DFT results

Ga diffusion along the Σ7 (21-30)[0001] symmetric tilt grain boundary in hcp Ru | PBEsol (remark: the same calculation in r2SCAN missed its lab check) | E_m of the Ga–vacancy complex on Ru sites, ∥ [4-510]: 2.77 eV